Simulation summary

gas-phase dissociation CH2SiMe3⁺ (rearranged) → CH3Si(CH2)CH3⁺ + CH3, parent molecule: trimethylsilylmethyl radical | ωB97M-V//ωB97X-D3(BJ) (remark: not checked against measurements) | dissociation energy D_0: 3.60 eV
single Co adatom on Co(0001) with 25% of the surface-layer atoms replaced by Zn | RPBE (remark: the added element's arrangement is assumed) | minimum adatom–Co distance in the ground-state adsorption geometry: 2.28 Å | zad − z_top(clean) at the lowest-energy site: 1.32 Å | atoms-in-molecules (AIM) charge at the lowest-energy site: 0.03 e | adatom local spin magnetic moment, magnitude, by Hirshfeld analysis at the energetically most favourable site: 2.16 Bohr magnetons
monoclinic HfO2, Sn-on-Hf substitution complexed with an O vacancy defect, charge -1, spin 1/2, on the O site with 3 Hf at a mean 2.08 Å, about C1 symmetry, nucleus: O with 3 Hf at 2.09 to 2.14 Å and 1 Sn at 2.44 Å, 2.44 Å from the atom with the most spin | r²SCAN on HSE06 geometries (remark: in a test radical the isotropic part was over 25% off the all-electron value) | a_iso(¹⁷O): -62.8 MHz | anisotropic ¹⁷O hyperfine coupling constant b (A∥ = a + 2b): -6.53 MHz
monoclinic (P21/c) ZrO2 with Y on 12.5% of the cation sites and compensating vacancies on 3.12% of the O sites, with the dopants filling adjacent cation planes in turn, normal to the polar phase's b axis, stress-free, Zr28Y4O62 cell | PBEsol (remark: not checked against measurements; the polar phase is strongly distorted) | E − E_Pca2_1: -18.7 meV per formula unit
non-crystalline InGaZnO4, Zn atom (bonded to 4 O; 3.83 Å from the defect) at an O vacancy (charge +2; the missing O was bonded to 2 In and 1 Ga; nearest metals Ga at 2.4 Å, In at 2.5 Å, In at 2.5 Å, Ga at 3.0 Å and Zn at 3.1 Å) | HSE06 on r²SCAN geometries (remark: such values missed their lab check; a learned potential made the glass) | electric quadrupole interaction constant C_Q(⁶⁷Zn): 28.7 MHz
CdTe [F-43m, No. 216], fluorine on a tellurium site at a coherent twin boundary (CTB) on (111), rotation twin, q = +1 | HSE06 on r²SCAN geometries (remark: not checked against measurements) | dopant segregation energy at the site closest to the fault plane, taken from the side of the polar fault with the lower dopant energy, negative values meaning segregation is favored: -0.013 eV
decomposition of the BF adsorbate to B and F adatoms on molybdenum (111) | rev-vdW-DF2 (remark: this method missed its lab check) | activation energy from the adsorbed reactant: 0.68 eV
a-Si:H with 10 at.% H (H12Si108 model), reaction Si-H + H2 → Si-H + H2 of one molecule with one Si-H bond, at one 1.49 Å bond picked for a low transition state, with the attacked Si bonded to 2 H and 2 Si, and the leaving H to 1 Si | rev-vdW-DF2 on r²SCAN+rVV10 geometries (remark: barely checked against measurements; a learned potential made the glass; other bonds change too; some cells of the glass have a lower form; probably about 0.2 eV too low, to judge by coupled cluster on molecules; the highest of 2 saddles; a higher saddle may lie on the way) | reaction barrier measured from the free molecule and the empty glass: 1.78 eV